- Ge4 S1 Se2 Te1 (Pm, #6), ultrathin sheet, 2L: HSE06 calculated Eg (direct) 1.615 eV